Calculated properties

Formula  Case  Functional  Remark  Result
non-crystalline Ga-Zn oxide of metal composition Ga:Zn = 5:1  O atom (bonded to 3 Ga; 2.96 Å from the defect) at an O vacancy holding two H (charge +2; as one H on metal and a hydroxyl; the missing O was bonded to 3 Ga; nearest metals Ga at 1.8 Å, Ga at 1.9 Å, Ga at 2.2 Å, Ga at 3.4 Å and Ga at 3.7 Å)  r2SCAN meta-GGA  such values missed their lab check; a learned potential made the glass  quadrupole coupling C_Q of ¹⁷O 4.12 MHz; field-gradient asymmetry η 0.24
non-crystalline In–Ga–Zn oxide with [In]:[Ga]:[Zn] = 1:1:2  O atom (bonded to 1 Ga and 3 Zn; 3.32 Å from the defect) at an O vacancy (charge +2; the missing O was bonded to 2 In and 2 Zn; nearest metals Zn at 1.7 Å, In at 2.6 Å, Ga at 3.0 Å, Zn at 3.1 Å and Zn at 3.2 Å)  r2SCAN meta-GGA  such values missed their lab check; a learned potential made the glass; includes a lasting rearrangement of the glass  quadrupole coupling C_Q of ¹⁷O 3.13 MHz; field-gradient asymmetry η 0.76
InGaZnO4 (amorphous, low density, 4.75 g/cm³)  O atom (bonded to 1 In and 2 Ga; 2.98 Å from the defect) at an O vacancy holding one H (charge +1; as H on metal; the missing O was bonded to 2 In and 1 Ga; nearest metals Ga at 1.9 Å, In at 2.4 Å, In at 2.9 Å, Zn at 3.3 Å and Zn at 4.0 Å)  HSE06 on r2SCAN geometries  such values missed their lab check; a learned potential made the glass  quadrupole coupling C_Q of ¹⁷O 4.93 MHz
non-crystalline In–Ga–Zn oxide with [In]:[Ga]:[Zn] = 4:2:3  O atom (bonded to 2 In and 2 Zn; 2.97 Å from the defect) at an O vacancy (charge 0; the missing O was bonded to 2 In, 1 Ga and 1 Zn; nearest metals In at 1.7 Å, Zn at 1.9 Å, In at 2.5 Å, Ga at 2.6 Å and Zn at 3.5 Å)  r2SCAN meta-GGA  such values missed their lab check; a learned potential made the glass; it may ionize in a larger cell  quadrupole coupling C_Q of ¹⁷O -2.40 MHz; field-gradient asymmetry η 0.85
non-crystalline In–Ga–Zn oxide with [In]:[Ga]:[Zn] = 10:1:1  O atom (bonded to 3 In and 1 Ga; 2.89 Å from the defect) at interstitial H (charge -1; as a hydroxyl; nearest metals Ga at 2.4 Å, In at 2.8 Å, In at 3.0 Å, In at 3.1 Å and In at 3.1 Å)  r2SCAN meta-GGA  such values missed their lab check; a learned potential made the glass; metals trap two of the electrons, and in HSE06 such forms are almost never as stable as charge +1; includes a lasting rearrangement of the glass  quadrupole coupling C_Q of ¹⁷O -2.74 MHz; field-gradient asymmetry η 0.45
non-crystalline In-Zn oxide of metal composition In:Zn = 2:1  O atom (bonded to 2 In and 1 Zn; 3.61 Å from the defect) at an O vacancy holding two H (charge 0; as two H on metals; the missing O was bonded to 4 In; nearest metals In at 2.1 Å, In at 2.2 Å, In at 2.7 Å, In at 3.0 Å and In at 3.5 Å)  LAK on r2SCAN geometries  such values missed their lab check; a learned potential made the glass; the structure isn't a minimum in HSE06  quadrupole coupling C_Q of ¹⁷O 4.82 MHz
non-crystalline In–Ga–Zn oxide with [In]:[Ga]:[Zn] = 2:1:2  O atom (bonded to 1 Ga and 2 Zn at 1.84 to 1.92 Å), defect-free, quenched sample 4  r2SCAN with semicore states  such values missed their lab check; a learned potential made the glass  quadrupole coupling C_Q of ¹⁷O 5.17 MHz
amorphous In-Ga-Zn oxide (In:Ga:Zn = 2:3:1)  O atom (bonded to 3 In at 2.03 to 2.12 Å), defect-free, quenched sample 2  r2SCAN meta-GGA  such values missed their lab check; a learned potential made the glass  quadrupole coupling C_Q of ¹⁷O 4.99 MHz; field-gradient asymmetry η 0.59
non-crystalline In-Ga oxide of metal composition In:Ga = 2:1  O atom (bonded to 4 In; 3.26 Å from the defect) (the lower in coupling of 2 such) at interstitial H (charge +1; as a hydroxyl; nearest metals In at 2.4 Å, In at 2.6 Å, In at 2.7 Å, In at 2.7 Å and Ga at 2.9 Å)  HSE06 on r2SCAN geometries  such values missed their lab check; a learned potential made the glass  quadrupole coupling C_Q of ¹⁷O -2.30 MHz
amorphous In-Ga-Zn oxide (In:Ga:Zn = 3:1:2)  O atom (bonded to 1 In and 3 Zn; 3.89 Å from the defect) at an O vacancy holding one H (charge +1; as H on metal; the missing O was bonded to 2 In and 1 Ga; nearest metals Ga at 1.8 Å, In at 2.2 Å, In at 2.4 Å, Ga at 3.4 Å and Zn at 3.5 Å)  r2SCAN meta-GGA  such values missed their lab check; a learned potential made the glass; the sign means little, as η is near 1  quadrupole coupling C_Q of ¹⁷O 2.77 MHz; field-gradient asymmetry η 0.91
amorphous In-Ga oxide (In:Ga = 1:1)  O atom (bonded to 3 In; 2.72 Å from the defect) at interstitial H (charge +1; as a hydroxyl; nearest metals Ga at 2.4 Å, In at 2.7 Å, Ga at 3.0 Å, Ga at 3.0 Å and In at 3.1 Å)  r2SCAN meta-GGA  such values missed their lab check; a learned potential made the glass  quadrupole coupling C_Q of ¹⁷O 3.22 MHz; field-gradient asymmetry η 0.69
non-crystalline In–Ga–Zn oxide with [In]:[Ga]:[Zn] = 2:2:1  O atom (bonded to 2 In, 1 Ga and 1 Zn; 3.22 Å from the defect) at interstitial H (charge -1; as a hydroxyl; nearest metals Ga at 2.4 Å, In at 2.4 Å, Zn at 2.5 Å, Zn at 2.7 Å and In at 3.1 Å)  r2SCAN meta-GGA  such values missed their lab check; a learned potential made the glass; metals trap two of the electrons, and in HSE06 such forms are almost never as stable as charge +1; includes a lasting rearrangement of the glass  quadrupole coupling C_Q of ¹⁷O 2.61 MHz; field-gradient asymmetry η 0.87
amorphous In-Zn oxide (In:Zn = 5:1)  O atom (bonded to 4 In; 2.66 Å from the defect) at interstitial H (charge +1; as a hydroxyl; nearest metals In at 2.6 Å, In at 2.7 Å, In at 2.7 Å, In at 2.8 Å and In at 3.0 Å)  HSE06 on r2SCAN geometries  such values missed their lab check; a learned potential made the glass  quadrupole coupling C_Q of ¹⁷O -2.71 MHz
non-crystalline In–Ga–Zn oxide with [In]:[Ga]:[Zn] = 1:2:1  O atom (bonded to 1 In, 1 Ga and 1 Zn; 2.97 Å from the defect) at interstitial H (charge -1; as H on metal; nearest metals Zn at 1.8 Å, In at 1.9 Å, Zn at 2.8 Å, Ga at 3.0 Å and Zn at 3.2 Å)  HSE06 on r2SCAN geometries  such values missed their lab check; a learned potential made the glass; usually not the lowest form at this charge; includes a lasting rearrangement of the glass  quadrupole coupling C_Q of ¹⁷O 6.23 MHz
amorphous In-Ga-Zn oxide (In:Ga:Zn = 1:3:2)  O atom (bonded to 1 In, 1 Ga and 1 Zn; 3.45 Å from the defect) at an O vacancy (charge 0; the missing O was bonded to 2 In, 1 Ga and 1 Zn; nearest metals In at 1.8 Å, In at 1.9 Å, Ga at 2.2 Å, Zn at 2.5 Å and Ga at 3.6 Å)  HSE06 on r2SCAN geometries  such values missed their lab check; a learned potential made the glass  quadrupole coupling C_Q of ¹⁷O 5.04 MHz
non-crystalline In-Zn oxide of metal composition In:Zn = 1:3  O atom (bonded to 1 In and 3 Zn; 3.24 Å from the defect) at interstitial H (charge +1; as a hydroxyl; nearest metals Zn at 2.4 Å, Zn at 2.5 Å, Zn at 2.5 Å, Zn at 2.5 Å and In at 2.6 Å)  r2SCAN meta-GGA  such values missed their lab check; a learned potential made the glass  quadrupole coupling C_Q of ¹⁷O -3.10 MHz; field-gradient asymmetry η 0.81
non-crystalline In-Ga oxide of metal composition In:Ga = 1:5  O atom (bonded to 1 In and 3 Ga; 2.71 Å from the defect) at an O vacancy (charge +2; the missing O was bonded to 3 Ga; nearest metals Ga at 2.0 Å, Ga at 2.1 Å, Ga at 2.5 Å, In at 3.0 Å and Ga at 3.3 Å)  HSE06 on r2SCAN geometries  such values missed their lab check; a learned potential made the glass  quadrupole coupling C_Q of ¹⁷O -1.67 MHz
amorphous In-Ga-Zn oxide (In:Ga:Zn = 2:1:1)  O atom (bonded to 2 In, 1 Ga and 1 Zn at 1.90 to 2.32 Å), defect-free, quenched sample 2  r2SCAN meta-GGA  such values missed their lab check; a learned potential made the glass  quadrupole coupling C_Q of ¹⁷O -2.06 MHz; field-gradient asymmetry η 0.72
non-crystalline In-Ga oxide of metal composition In:Ga = 3:1  O atom (bonded to 3 In; to 4 In without the defect; 3.57 Å from the defect) at interstitial H (charge -1; as a hydroxyl; nearest metals In at 2.4 Å, In at 2.5 Å, In at 2.6 Å, Ga at 2.9 Å and In at 2.9 Å)  r2SCAN meta-GGA  such values missed their lab check; a learned potential made the glass; it may ionize in a larger cell; metals trap two of the electrons, and in HSE06 such forms are almost never as stable as charge +1  quadrupole coupling C_Q of ¹⁷O 5.18 MHz; field-gradient asymmetry η 0.37
amorphous form of Ga2O3  O atom (bonded to 2 Ga; 1.63 Å from the defect) at interstitial H (charge +1; as a hydroxyl; nearest metals Ga at 2.4 Å, Ga at 2.4 Å, Ga at 2.7 Å, Ga at 2.7 Å and Ga at 2.7 Å)  LAK on r2SCAN geometries  such values missed their lab check; a learned potential made the glass  quadrupole coupling C_Q of ¹⁷O -4.94 MHz
non-crystalline In–Ga–Zn oxide with [In]:[Ga]:[Zn] = 5:1:3  O atom (bonded to 2 In, 1 Ga and 1 Zn; 2.48 Å from the defect) at interstitial H (charge -1; as H on metal; nearest metals In at 1.8 Å, Zn at 1.9 Å, In at 2.7 Å, Zn at 2.8 Å and Zn at 3.6 Å)  LAK on r2SCAN geometries  such values missed their lab check; a learned potential made the glass; usually not the lowest form at this charge  quadrupole coupling C_Q of ¹⁷O -2.72 MHz
non-crystalline In–Ga–Zn oxide with [In]:[Ga]:[Zn] = 5:1:6  O atom (bonded to 2 Ga and 1 Zn at 1.83 to 1.95 Å), defect-free, quenched sample 2  r2SCAN with semicore states  such values missed their lab check; a learned potential made the glass  quadrupole coupling C_Q of ¹⁷O 4.91 MHz
non-crystalline In–Ga–Zn oxide with [In]:[Ga]:[Zn] = 2:1:3  O atom (neighbours Ga at 1.84 Å (which has 4 O), Zn at 1.92 Å (2 O), Zn at 2.08 Å (5 O), Zn at 2.18 Å (4 O); 3.16 Å from the defect) at an O vacancy holding two H (charge 0; as two H on metals; the missing O was bonded to 1 In and 2 Zn; nearest metals Zn at 2.2 Å, In at 2.2 Å, Zn at 2.4 Å, In at 2.9 Å and Zn at 3.2 Å)  r2SCAN meta-GGA  such values missed their lab check; a learned potential made the glass  quadrupole coupling C_Q of ¹⁷O 3.33 MHz; field-gradient asymmetry η 0.28
non-crystalline In–Ga–Zn oxide with [In]:[Ga]:[Zn] = 3:1:1  O atom (bonded to 1 In, 1 Ga and 2 Zn; 2.86 Å from the defect) at an O vacancy holding two H (charge +2; as one H on metal and a hydroxyl; the missing O was bonded to 3 In and 1 Ga; nearest metals Ga at 1.7 Å, In at 2.3 Å, In at 2.6 Å, In at 2.9 Å and In at 3.3 Å)  LAK on r2SCAN geometries  such values missed their lab check; a learned potential made the glass  quadrupole coupling C_Q of ¹⁷O -2.39 MHz